Calculated properties

TaNbCo3Cu [R3m], -1.5% biaxial strain in the (0001) plane by PET-OMat-S (machine-learned potential) (remark: without LO-TO splitting) -> ω_max(Γ) 387 cm-1
ZrVMo [#156] by r²SCAN (remark: without LO-TO splitting) -> ω_max(Γ) 231 cm-1